CsLiMgO2 in C2/m | HSE06 | mean distance from the Cs site to its 18 nearest neighbours: 3.394 Å